Simulation summary

When C2/m β-Ga2O3 as a free-standing (100) film of 6 cation layers (indexed on a 12.2 × 3.0 × 5.8 Å cell, 2×1 cell, bare, doped with 2 N for O and 1 O vacancy per 35 Å² cell, dopants in the second cation layer) is calculated with r²SCAN+rVV10 (remark: not checked against measurements), the mean bond-vector change far from the dopant atoms is 0.01 Å.